First-principles data

Formula  Symmetry  System  Functional  Remark  Result
cleavage of the SiF$_{2}$-Si back bond (the Si-Si bond) by aqueous OH⁻ and N(CH$_{3}$)$_{4}$⁺ on an edge of a ten-atom Si cluster capped with H, representing a Si(100) face  -  3 further explicit waters, etchant at 1 mol/L, its parts already together, an alternative to the lowest path found, associative path  ωB97M-V/SMD//B3LYP-D4  this method missed its lab check; rough, as a constrained structure stands in for a saddle  Gibbs energy of activation at 25 °C taken as the largest increase from the reactants or any preceding minimum 39.9 kJ mol⁻¹
HfZrO$_{4}$ (HZO)  Pc  C-on-O substitution next to a La-on-Zr substitution, polar orthorhombic phase, Hf and Zr in alternate (001) planes, charge -1, on the O site with 2 Hf at 2.13 to 2.25 Å and 2 Zr at 2.13 to 2.26 Å, atom: C with 1 O at 1.57 Å, 2 Hf at 2.12 to 2.36 Å, 1 Zr at 2.13 Å and 1 La at 2.47 Å, part of the defect  HSE06 ΔSCF on r²SCAN geometries  such values missed their lab check  C 1s core-level shift with respect to C_O in the -2 charge state 2.66 eV
isolated Ni adatom on Ir(100)  -  -  r²SCAN+rVV10  this method missed its lab check on metal adatoms; functionals disagree on its spin  adsorption energy relative to the free atom (negative = bound) -4.918 eV
dissociation of adsorbed CH$_{3}$CH$_{2}$CHC into adsorbed CH$_{3}$CHCHC and H on Mo/Si-terminated tetragonal MoSi$_{2}$(110)  -  -  rev-vdW-DF2  this method missed its lab check  reaction barrier measured from the adsorbed reactant 0.61 eV
clean (110) surface of molybdenum  -  C atom (bonded to H, 2 C and Zr; one of 5 alike) of intact adsorbed ZrCp(NMe2)3, coverage 0.89 per nm²  RPBE ΔSCF on r²SCAN+rVV10 geometries  not checked against measurements; the hole is probably overscreened in this small cell; a charge-transfer final state, so the main line may lie higher  core-level C 1s binding-energy shift (relative to C bonded to H, 2 C and Zr in gaseous ZrCp(NMe2)3, after adding the adsorbate-free surface's work function) -0.18 eV
abstraction reaction Nb(CH$_{3}$)$_{3}$Cl$_{2}$ + CH$_{3}$ → Nb(CH$_{2}$)(CH$_{3}$)$_{2}$Cl$_{2}$ + CH$_{4}$ in the gas phase  -  -  PBE0-D3(BJ)//ωB97X-D3(BJ)  the same calculation in ωB97M-V missed its lab check on transition metals' reaction enthalpies; a species has a lower, rearranged form  298 K reaction enthalpy -35.3 kJ mol⁻¹
dissociation of adsorbed O$_{2}$ into 2 O adatoms on Ru(0001) with CO preadsorbed at 5.9 nm⁻²  -  1.02 nm² cell  r²SCAN+rVV10//rev-vdW-DF2  the same calculation in rev-vdW-DF2 missed its lab check on clean surfaces' barriers; an adsorbed state may be short-lived; no saddle, as the path falls straight to the products  activation energy along the proposed path, from the adsorbed reactant 0.06 eV
monoclinic gallium oxide  -  Mg-on-Ga substitution next to the Ga self-interstitial, charge +1, spin 1/2, on the Ga site with 6 O at a mean 2.00 Å, about C1 symmetry, nucleus: Ga with 4 O at 1.82 to 2.02 Å and 1 Ga at 2.48 Å, part of the defect, 2.48 Å from the atom with the most spin  DD-PBE0 on HSE06 geometries  this charge is never the stable one  ⁶⁹Ga nuclear quadrupole coupling eQV_zz/h -28.4 MHz; site spin magnetisation (Voronoi-cell integration) 0.168 electrons
fluorinated monoclinic HfO2(001), with 7.6 bridging F per nm²  -  recoil ejection of Hf from the surface, kick along the outward normal to the Hf atom, which has 4 Hf-O and 2 Hf-F bonds to the surface and lies 1.13 Å below the highest atom, 1.06 nm² cell at 0 K, one trajectory after a recoil of 17.35 eV, the departing fragment being the kicked atoms with any ligands that hung on them, less any that have broken away  r²SCAN molecular dynamics  may be off, as the trajectory didn't conserve energy well  surface-ward force on the departing fragment at 138.08 fs 2.36 eV/Å; surface-ward force on the departing fragment at 181.38 fs -1.24 eV/Å; surface-ward force on the departing fragment at 225.27 fs 0.60 eV/Å; surface-ward force on the departing fragment at 278.78 fs 0.19 eV/Å; surface-ward force on the departing fragment at 330.17 fs -3.34 eV/Å; surface-ward force on the departing fragment at 371.67 fs -0.70 eV/Å
InGaAs$_{2}$  -  As PKA, CuAu-ordered zinc blende structure, bonded to 2 Ga and 2 In, 144-atom cell at 0 K, kicked along [-1 0.25 0.08], 41° from pointing at a bonded neighbour, on a line that passes 1.6 Å from the Ga atom 1.9 Å ahead  r²SCAN molecular dynamics  not checked against measurements; from the kinematics of one head-on collision with a free atom  kinematic threshold energy E$_{th}$ of incident Xe ions for any lasting lattice damage 17.7 eV; electron beam energy threshold for any lasting displacement damage 402 keV
elementary step SiIOC(CH$_{3}$)(CHC(CH$_{3}$)(O))* → acac* + SiI* over the Co/Si-terminated CoSi$_{2}$(110) slab  -  acac: acetylacetonate  RPBE//rev-vdW-DF2  not checked against measurements  reaction energy for separately adsorbed reactants and products -0.53 eV
amorphous In-Ga oxide (In:Ga = 1:5)  -  O atom (bonded to 1 In and 2 Ga at 1.80 to 2.17 Å), defect-free, quenched sample 4  HSE06 on r²SCAN geometries  such values missed their lab check; a learned potential made the glass  NQCC C_Q for ¹⁷O -4.74 MHz
zincite (zinc oxide)  -  Li-on-Zn substitution next to a S-on-O substitution, charge 0, spin 1/2, about Cs symmetry, nucleus: O with 4 Zn at 1.95 to 1.99 Å, 3.29 Å from the atom with the most spin, mean of 2 alike  hybrid DFT (HSE06)  this charge is never the stable one  ¹⁷O A$_{iso}$ -2.70 MHz; anisotropic ¹⁷O hyperfine coupling constant b (A∥ = a + 2b) -4.15 MHz; ¹⁷O quadrupole coupling constant -0.81 MHz; quadrupole asymmetry parameter 0.36; site spin magnetisation (Voronoi-cell integration) 0.022 electrons; atomic s spin population ρ$_{s}$ (PAW sphere) 0.001 electrons
sapphire (alumina)  -  Hf-on-Al substitution next to a Hf-on-Al substitution, charge +1, spin 1/2, about D3 symmetry, nucleus: Al with 6 O at 1.81 to 2.00 Å, 2.92 Å from the atom with the most spin, mean of 6 alike  PBEsol on HSE06 geometries  the isotropic part lacks core polarization  isotropic component of the aluminum-27 hyperfine interaction 5.70 MHz; ²⁷Al dipolar hyperfine coupling b (A$_{∥}$ = a$_{iso}$ + 2b) 0.38 MHz
grain boundary diffusion of Ni along the Σ5 (210)[001] symmetric tilt grain boundary in fcc Rh  -  -  DFT (PBEsol)  the same calculation in r2SCAN missed its lab check  Ni–V pair migration energy along [001] (Rh sites) 1.38 eV; Ni–V pair migration energy along [1$\bar{2}$0] (Rh sites) 1.68 eV; migration energy of the Ni interstitial or interstitialcy along [001] 1.41 eV; migration energy of the Ni interstitial or interstitialcy along [1$\bar{2}$0] 2.08 eV
gaseous TeEt2  -  name: diethyltellurium  binary-encounter-Bethe (BEB) theory on G0W0 levels//ωB97X-D3(BJ)  not checked against measurements  k$_{iz}$ (Maxwellian, T$_{e}$ = 2 eV) 1.2e-15 m³/s; k$_{iz}$ (Maxwellian, T$_{e}$ = 3 eV) 7e-15 m³/s; k$_{iz}$ (Maxwellian, T$_{e}$ = 5 eV) 3.5e-14 m³/s; k$_{iz}$ (Maxwellian, T$_{e}$ = 10 eV) 1.5e-13 m³/s
an O vacancy near the interface of orthorhombic HfO2(100) on amorphous SiO2  -  0.3 Å into the orthorhombic HfO2 from interface 1  TASK  one site in one model; a metastable level in HSE06; includes a wider rearrangement of the stack; the same calculation in HSE06 missed its lab check  E$_{t}$ − E$_{V}$ (+2/+1, o-HfO$_{2}$) 4.94 eV; E$_{t}$ − E$_{V}$ (+1/0, o-HfO$_{2}$) 2.38 eV
zinc blende gallium arsenide  F$\bar{4}$3m  Pt-on-Ga substitution, charge +1, spin 1, about Cs symmetry, nucleus: As with 4 Ga at 2.45 to 2.46 Å, 6.18 Å from the atom with the most spin  hybrid DFT (HSE06)  the ground state is unsure; sensitive to the k-mesh; the isotropic part lacks core polarization; in a test radical the isotropic part was over 25% off the all-electron value  ⁷⁵As hyperfine principal component A$_{1}$ (ordered by increasing magnitude) 15.3 MHz; intermediate-magnitude principal value of the ⁷⁵As hyperfine tensor 15.8 MHz; arsenic-75 hyperfine tensor eigenvalue with the largest absolute value 28.8 MHz
cubic Y2O3  Ia-3  N on O's site next to a vacancy of Y, charge -3, spin 1/2, on the Y site with 6 O at a mean 2.28 Å, about C1 symmetry, nucleus: N with 3 Y at 2.22 to 2.31 Å, part of the defect and with the most spin  hybrid DFT (HSE06)  -  ¹⁴N Fermi contact hyperfine constant 16.8 MHz; ¹⁴N anisotropic hyperfine constant b (A∥ = a + 2b) 35.9 MHz; ¹⁴N nuclear quadrupole coupling constant 6.79 MHz; quadrupole asymmetry parameter 0.14; site spin magnetisation (Voronoi-cell integration) 0.906 electrons; atomic s spin population ρ$_{s}$ (PAW sphere) 0.017 electrons
Al_6 cluster supported on a MoTe$_{2}$ monolayer  -  lowest form found, unreacted with the surface  rev-vdW-DF2  the same calculation in r2SCAN+rVV10 missed its lab check  cluster binding energy per atom vs. separated adatoms on the surface (positive = bound) 0.90 eV; energy required to detach a single atom from the cluster onto the bare surface as an isolated adatom 1.76 eV; energy per atom above the bulk-metal reference 1.12 eV; binding energy per atom relative to free atoms (positive = bound) 2.23 eV; fragmentation energy into adsorbed clusters of 4 and 2 atoms 2.17 eV; fragmentation energy into adsorbed clusters of 3 and 3 atoms 2.87 eV
a-GaZnO (Ga:Zn = 1:2)  -  Zn atom (bonded to 4 O; 3.07 Å from the defect) at an O vacancy holding one H (charge +1; as H on metal; the missing O was bonded to 4 Zn; nearest metals Zn at 1.7 Å, Zn at 2.0 Å, Zn at 2.2 Å, Zn at 2.7 Å and Zn at 3.2 Å)  HSE06 on r²SCAN geometries  such values missed their lab check; a learned potential made the glass  electric quadrupole interaction constant C_Q(⁶⁷Zn) 34.4 MHz
bare monoclinic ZrO2(-111)  -  Ta atom (bonded to 5 N, and to O of the surface) of intact adsorbed Ta(NMe2)5, coverage 0.75 per nm²  HSE06 ΔSCF on r²SCAN+rVV10 geometries  its lab check passed, but had no case like this; partly dissociated, with a bond stretched by over 18%; its calibration, in a metal, may not carry over; less sure for a transition metal in a compound  binding energy E$_{b}$ of the tantalum 4f7/2 level with respect to the vacuum level of the surface without adsorbates (calibrated to one measured line) 30.22 eV
a-InZnO (In:Zn = 1:1)  -  Zn atom (bonded to 5 O; to 4 O without the defect; 2.51 Å from the defect) at interstitial H (charge -1; as a hydroxyl; nearest metals Zn at 2.5 Å, Zn at 2.7 Å, In at 2.8 Å, In at 2.8 Å and In at 3.0 Å)  DFT (r2SCAN)  such values missed their lab check; a learned potential made the glass; it may ionize in a larger cell; metals trap two of the electrons, and in HSE06 such forms are almost never as stable as charge +1  electric quadrupole interaction constant C_Q(⁶⁷Zn) 16.3 MHz; η (EFG) 0.79
quartz (silica)  P3$_{2}$21  F in an interstitial position, net spin 0 μB at charge +1 and 1 μB at charge 0, in a metastable form at charge 0  hybrid DFT (HSE06)  the same atoms are lower as another defect  ΔQ in the one-dimensional configuration coordinate diagram (+1/0) 3.10 amu^½ Å; peak atomic displacement for the +1/0 charge-state pair 0.32 Å